Compound, Symmetry, Case, Method, Remark, Magnetic moment [μB/atom], observed
Fe3GaAl2, #123, "(101) face, 10.8 Å thick film", PBEsol, -, 0.5, -
Nb5Fe, C2/m, -, r2SCAN, -, 0.1, -
Mn3Ir2Se8, #12, -, HISS, not the ground state, 0.8, -
Ta2MnFe, Fm-3m, "(110) surface, 4.3 Å film", PBEsol, -, 0.0, -
cerium gallate, #167, -, r2SCAN, -, 0.2, -
rock-salt neptunium nitride, -, "(001) face, 14.4 Å thick film", r2SCAN, -, 1.7, -
Rh5PtNi2, #8, -, PBEsol, -, 0.3, -
L12 FePd3, #221, -, PBEsol+SOC, -, 1.1, "saturation moment per atom 1 μB (Cu3Au type, approximate value)"
TaCrGe, -, "(10-10) film, thickness: approx. 12 Å, indexing: ordered cell, substitution: Nb for outermost Ta", HISS, -, 0.6, -
Fe2C, -, "(010) film, about 10 Å thick, with Cr for the outermost Fe", r2SCAN, -, 1.4, -
La3Mn2N5, Immm, -, HSE12s, not the ground state, 0.8, -
U2Co2Sn, #127, "(100) face, 10.8 Å thick film", LDA, -, 0.2, -
Fr3FeF6, #225, "(110) face, 13.5 Å thick film", r2SCAN, -, 0.5, -
Rh2Co5Ni, #160, -, PBEsol, -, 1.3, -
L21 UNi2In, -, "(110) face, 4.5 Å thick film", PBEsol, -, 0.6, -
L12 TaCo3, Pm-3m, "(311) surface, 4.3 Å film", PBEsol, -, 0.6, -
LiTiSi2O6 pyroxene, -, "(110) face, 12.6 Å thick film", HSEsol, -, 0.1, -
V3Se2S2, #8, -, PBEsol, -, 0.3, -
Fe2Mn, #164, -, r2SCAN, -, 1.8, -
Fe2Pt2Pd5, C2/m, "(010) surface, 5.7 Å film", HSE06, "doubtful: the cells may be in different spin or electronic states, so their differences needn't come from the stated change", 1.1, -
D019 Ni3In, -, "(10-10) face, 4.6 Å thick film", PBEsol, -, 0.2, -
Ta2Fe3Co, -, "(10-10) film, about 12 Å thick (on the ordered crystal's own axes), with Mn for the outermost Fe", vdW-DF2, -, 0.6, -
FeCo2Ga, #225, "(110) face, 4.0 Å thick film", PBEsol, -, 1.3, -
CoNi2Al2, R-3m, "(10-11) surface, 9.1 Å film", r2SCAN+rVV10, -, 0.3, -